DFT results

amorphous oxide of Ga and Zn in the atomic ratio 5:1, O atom (bonded to 3 Ga and 1 Zn at 1.88 to 2.28 Å), quenched, defect-free, sample ID 5 by r2SCAN (remark: such values missed their lab check; a learned potential made the glass; the sign means little, as η is near 1) → ¹⁷O quadrupolar coupling constant C_Q 3.17 MHz, asymmetry parameter of the nuclear quadrupole interaction 0.93
amorphous oxide of In and Ga in the atomic ratio 1:1, O atom (bonded to 2 In and 2 Ga at 1.87 to 2.33 Å), quenched, defect-free, sample ID 7 by HSE06 on r2SCAN geometries (remark: such values missed their lab check; a learned potential made the glass) → ¹⁷O quadrupolar coupling constant C_Q 3.72 MHz
amorphous oxide of Ga and Zn in the atomic ratio 2:1, O atom (bonded to 2 Ga and 1 Zn; 2.92 Å from the defect) at an O vacancy holding two H (charge 0; as two H on metals; the missing O was bonded to 2 Ga and 2 Zn; nearest metals Ga at 2.2 Å, Ga at 2.4 Å, Zn at 2.5 Å, Zn at 2.6 Å and Ga at 3.6 Å) by LAK on r2SCAN geometries (remark: such values missed their lab check; a learned potential made the glass) → ¹⁷O quadrupolar coupling constant C_Q 3.27 MHz
amorphous oxide of In and Ga in the atomic ratio 3:1, O atom (bonded to 4 In; to 3 In without the defect; 2.83 Å from the defect) at an O vacancy (charge 0; the missing O was bonded to 3 In and 1 Ga; nearest metals In at 1.5 Å, In at 2.4 Å, Ga at 2.5 Å, In at 2.6 Å and In at 2.8 Å) by LAK on r2SCAN geometries (remark: such values missed their lab check; a learned potential made the glass; it may ionize in a larger cell; includes a lasting rearrangement of the glass) → ¹⁷O quadrupolar coupling constant C_Q 2.33 MHz
amorphous oxide of Ga and Zn in the atomic ratio 1:1, O atom (bonded to 2 Ga and 1 Zn; 4.00 Å from the defect) at an O vacancy holding one H (charge +1; as H on metal; the missing O was bonded to 1 Ga and 3 Zn; nearest metals Zn at 2.0 Å, Zn at 2.0 Å, Ga at 2.1 Å, Zn at 2.1 Å and Ga at 3.2 Å) by r2SCAN (remark: such values missed their lab check; a learned potential made the glass) → ¹⁷O quadrupolar coupling constant C_Q 6.09 MHz, asymmetry parameter of the nuclear quadrupole interaction 0.42
amorphous In-Ga oxide (In:Ga = 1:5), O atom (bonded to 3 Ga; 3.66 Å from the defect) at interstitial H (charge -1; as a hydroxyl; nearest metals Ga at 2.3 Å, Ga at 2.5 Å, Ga at 2.6 Å, Ga at 2.7 Å and Ga at 2.9 Å) by HSE06 on r2SCAN geometries (remark: such values missed their lab check; a learned potential made the glass; metals trap two of the electrons, and in HSE06 such forms are almost never as stable as charge +1; includes a lasting rearrangement of the glass) → ¹⁷O quadrupolar coupling constant C_Q 5.44 MHz
amorphous oxide of In and Zn in the atomic ratio 5:1, O atom (bonded to 3 In and 1 Zn; 3.28 Å from the defect) at interstitial H (charge +1; as a hydroxyl; nearest metals Zn at 2.3 Å, Zn at 2.3 Å, In at 2.5 Å, In at 2.6 Å and In at 2.7 Å) by LAK on r2SCAN geometries (remark: such values missed their lab check; a learned potential made the glass) → ¹⁷O quadrupolar coupling constant C_Q -2.97 MHz
amorphous In-Ga oxide (In:Ga = 2:1), O atom (neighbours In at 2.16 Å (which has 5 O), In at 2.18 Å (5 O), In at 2.24 Å (5 O), In at 2.44 Å (6 O); 2.33 Å from the defect) at an O vacancy holding one H (charge +1; as H on metal; the missing O was bonded to 2 In and 1 Ga; nearest metals Ga at 1.9 Å, In at 2.3 Å, In at 2.6 Å, In at 3.2 Å and In at 3.4 Å) by r2SCAN (remark: such values missed their lab check; a learned potential made the glass) → ¹⁷O quadrupolar coupling constant C_Q 2.58 MHz, asymmetry parameter of the nuclear quadrupole interaction 0.45